r²SCAN run on tetragonal AlFeMnS4 (space group No. 91) finished: EFG tensor eigenvalue V_zz for Al = -0.28 ×10²¹ V/m², Al quadrupolar asymmetry parameter η_Q = 0.15, Al NQCC (absolute value) = 1.00 MHz, highest zero-field quadrupole resonance frequency of the Al nuclei = 0.300 MHz
r²SCAN+U+rVV10 run on rhombohedral VOHCl (space group No. 160) finished: EFG tensor eigenvalue V_zz for Cl = 2.82 ×10²¹ V/m², Cl quadrupolar asymmetry parameter η_Q = 0.14, Cl NQCC (absolute value) = 5.57 MHz, highest zero-field quadrupole resonance frequency of the Cl nuclei = 2.79 MHz
r²SCAN+rVV10 run on cubic InYFr2Cl6 (space group No. 225) finished: EFG tensor eigenvalue V_zz for Fr = 0.00 ×10²¹ V/m², EFG tensor eigenvalue V_zz for Y = 0.00 ×10²¹ V/m², EFG tensor eigenvalue V_zz for In = 0.00 ×10²¹ V/m², EFG tensor eigenvalue V_zz for Cl = 3.68 ×10²¹ V/m², Cl quadrupolar asymmetry parameter η_Q = 0.00, Cl NQCC (absolute value) = 7.28 MHz
r²SCAN+rVV10 run on orthorhombic TbFe(CN)6·4H2O (space group No. 63) finished: EFG tensor eigenvalue V_zz for Fe = 11.0 ×10²¹ V/m², Fe quadrupolar asymmetry parameter η_Q = 0.92
r²SCAN run on Ti2Ir2PdCuAl2 (space group P-4m2) finished: EFG tensor eigenvalue V_zz for Ti = 0.60 ×10²¹ V/m², Ti quadrupolar asymmetry parameter η_Q = 0.98, Ti NQCC (absolute value) = 3.61 MHz, highest zero-field quadrupole resonance frequency of the Ti nuclei = 0.693 MHz, EFG tensor eigenvalue V_zz for Pd = 0.61 ×10²¹ V/m², Pd quadrupolar asymmetry parameter η_Q = 0.00
r²SCAN run on orthorhombic PtIrCrV (space group No. 47) finished: EFG tensor eigenvalue V_zz for V = 2.69 ×10²¹ V/m², V quadrupolar asymmetry parameter η_Q = 0.29, V NQCC (absolute value) = 3.38 MHz, highest zero-field quadrupole resonance frequency of the V nuclei = 0.718 MHz, EFG tensor eigenvalue V_zz for Cr = -0.57 ×10²¹ V/m², Cr quadrupolar asymmetry parameter η_Q = 0.92
r²SCAN+rVV10 run on Rb2CuScBr6 (space group Fm-3m) finished: EFG tensor eigenvalue V_zz for Rb = 0.00 ×10²¹ V/m², EFG tensor eigenvalue V_zz for Cu = 0.00 ×10²¹ V/m², EFG tensor eigenvalue V_zz for Sc = 0.00 ×10²¹ V/m², EFG tensor eigenvalue V_zz for Br = 18.2 ×10²¹ V/m², Br quadrupolar asymmetry parameter η_Q = 0.00, Br NQCC (absolute value) = 136 MHz
r²SCAN+U run on monoclinic VCa2F8 (space group No. 12) finished: EFG tensor eigenvalue V_zz for Ca = 1.83 ×10²¹ V/m², Ca quadrupolar asymmetry parameter η_Q = 0.21, Ca NQCC (absolute value) = 1.81 MHz, highest zero-field quadrupole resonance frequency of the Ca nuclei = 0.385 MHz, EFG tensor eigenvalue V_zz for V = 4.66 ×10²¹ V/m², V quadrupolar asymmetry parameter η_Q = 0.23